Computed values

With r²SCAN, we obtain for Pt₅Ag₃ (Amm2, No. 38) a mean Bader charge (Pt) of -0.14 e and a mean Bader charge (Ag) of 0.24 e. Calculations on chalconatronite (Na₂Cu(CO₃)₂·3H₂O) with r²SCAN+U+rVV10 yield a mean Bader charge (Na) of 0.89 e, a mean Bader charge (Cu) of 1.25 e, a mean Bader charge (H) of 0.62 e, a mean Bader charge (C) of 2.35 e and a mean Bader charge (O) of -1.28 e. Calculations on Au3In (P63/mmc) with r²SCAN yield a mean Bader charge (Au) of -0.31 e and a mean Bader charge (In) of 0.93 e. With r²SCAN, we obtain for FeNi₂ (C2/m, No. 12) a mean Bader charge (Fe) of 0.39 e and a mean Bader charge (Ni) of -0.19 e. Calculations on ZnSe (Fm3̄m, No. 225) with r²SCAN yield a mean Bader charge (Zn) of 0.91 e and a mean Bader charge (Se) of -0.91 e. Calculations on Gd₂OSeF₂ (P6₃/m, No. 176) with r²SCAN yield a mean Bader charge (Gd) of 2.15 e, a mean Bader charge (O) of -1.36 e, a mean Bader charge (Se) of -1.30 e and a mean Bader charge (F) of -0.81 e. With r²SCAN, we obtain for Fe₂Pd₅Pt (Pbam, No. 55) a mean Bader charge (Fe) of 0.88 e, a mean Bader charge (Pd) of -0.24 e and a mean Bader charge (Pt) of -0.57 e. With r²SCAN+rVV10, we obtain for Sr₂GeSe₂S₂ (Ama2, No. 40) a mean Bader charge (Sr) of 1.55 e, a mean Bader charge (Ge) of 1.21 e, a mean Bader charge (Se) of -1.01 e and a mean Bader charge (S) of -1.14 e. With r²SCAN+rVV10, we obtain for Cs₂GeBr₂Cl₄ (I4/mmm, No. 139) a mean Bader charge (Cs) of 0.87 e, a mean Bader charge (Ge) of 1.78 e, a mean Bader charge (Br) of -0.53 e and a mean Bader charge (Cl) of -0.62 e. With r²SCAN, we obtain for Y₂Zn₄Al₃ (Cmce, No. 64) a mean Bader charge (Y) of 1.55 e, a mean Bader charge (Zn) of -1.08 e and a mean Bader charge (Al) of 0.41 e. Calculations on Ag₂Ru₂O₇ (Fd3̄m, No. 227) with r²SCAN yield a mean Bader charge (Ag) of 1.02 e, a mean Bader charge (Ru) of 2.18 e and a mean Bader charge (O) of -0.91 e. With r²SCAN+rVV10, we obtain for InGeSe (R3̄m, No. 166) a mean Bader charge (In) of 0.88 e, a mean Bader charge (Ge) of -0.11 e and a mean Bader charge (Se) of -0.77 e. Calculations on SrAg₃Ga₂ (C2/m, No. 12) with r²SCAN yield a mean Bader charge (Sr) of 1.40 e, a mean Bader charge (Ag) of -0.35 e and a mean Bader charge (Ga) of -0.18 e. Calculations on Sr₂LaCoMnO₇ (Cm, No. 8) with r²SCAN+U yield a mean Bader charge (Sr) of 1.61 e, a mean Bader charge (La) of 2.11 e, a mean Bader charge (Co) of 1.57 e, a mean Bader charge (Mn) of 1.96 e and a mean Bader charge (O) of -1.26 e. Calculations on Sc₄NiZn (F4̄3m, No. 216) with r²SCAN yield a mean Bader charge (Sc) of 1.18 e, a mean Bader charge (Ni) of -2.65 e and a mean Bader charge (Zn) of -1.64 e. Calculations on LaPtAl6 (P4/mmm) with r²SCAN yield a mean Bader charge (La) of 1.35 e and a mean Bader charge (Pt) of -4.29 e. With r²SCAN, we obtain for CaPtAs (I4₁md, No. 109) a mean Bader charge (Ca) of 1.47 e, a mean Bader charge (Pt) of -0.99 e and a mean Bader charge (As) of -0.48 e. With r²SCAN, we obtain for Ti₄TaCo (Cmmm, No. 65) a mean Bader charge (Ti) of 0.43 e, a mean Bader charge (Ta) of -0.40 e and a mean Bader charge (Co) of -1.32 e. With r²SCAN+U, we obtain for Ti₂O₃F (Pnnm, No. 58) a mean Bader charge (Ti) of 2.26 e, a mean Bader charge (O) of -1.26 e and a mean Bader charge (F) of -0.76 e. With r²SCAN, we obtain for Sr₂RhRuO₈ (P1, No. 1) a mean Bader charge (Sr) of 1.67 e, a mean Bader charge (Rh) of 1.76 e, a mean Bader charge (Ru) of 2.36 e and a mean Bader charge (O) of -0.93 e. With r²SCAN, we obtain for Y₂Sn₃ (P1̄, No. 2) a mean Bader charge (Y) of 1.54 e and a mean Bader charge (Sn) of -1.02 e. Calculations on C-type AlP3O9 (Cc) with r²SCAN yield a mean Bader charge (Al) of 2.64 e, a mean Bader charge (P) of 3.92 e and a mean Bader charge (O) of -1.60 e. With r²SCAN, we obtain for Y₄IrSe₃ (Cmmm, No. 65) a mean Bader charge (Y) of 1.76 e, a mean Bader charge (Ir) of -2.55 e and a mean Bader charge (Se) of -1.50 e. Calculations on Ca3NiCu (P21/m) with r²SCAN yield a mean Bader charge (Ca) of 1.21 e, a mean Bader charge (Ni) of -1.45 e and a mean Bader charge (Cu) of -2.19 e. With r²SCAN, we obtain for CdBeS2 (I-42d) a mean Bader charge (Cd) of 0.93 e, a mean Bader charge (Be) of 1.68 e and a mean Bader charge (S) of -1.30 e. Calculations on CaInP (Pnma, No. 62) with r²SCAN+rVV10 yield a mean Bader charge (Ca) of 1.41 e, a mean Bader charge (In) of 0.10 e and a mean Bader charge (P) of -1.51 e. With r²SCAN+U, we obtain for K₃NpCl₇ (Cm, No. 8) a mean Bader charge (K) of 0.88 e, a mean Bader charge (Np) of 2.40 e and a mean Bader charge (Cl) of -0.72 e. With r²SCAN, we obtain for RaBPO₅ (P3₂21, No. 154) a mean Bader charge (Ra) of 1.74 e, a mean Bader charge (B) of 2.45 e, a mean Bader charge (P) of 3.87 e and a mean Bader charge (O) of -1.61 e. With r²SCAN+rVV10, we obtain for CsHICl (Pm, No. 6) a mean Bader charge (Cs) of 0.85 e, a mean Bader charge (H) of 0.33 e, a mean Bader charge (I) of -0.66 e and a mean Bader charge (Cl) of -0.52 e. With r²SCAN, we obtain for Hf₂TaIr (P4/mmm, No. 123) a mean Bader charge (Hf) of 1.29 e, a mean Bader charge (Ta) of -0.71 e and a mean Bader charge (Ir) of -1.87 e. With r²SCAN, we obtain for Sr2Pd5Ge4 (Cmce) a mean Bader charge (Sr) of 1.44 e, a mean Bader charge (Pd) of -0.58 e and a mean Bader charge (Ge) of 0.00 e. With r²SCAN, we obtain for LaPd₄In₆ (P6̄m2, No. 187) a mean Bader charge (La) of 1.56 e, a mean Bader charge (Pd) of -0.87 e and a mean Bader charge (In) of 0.32 e.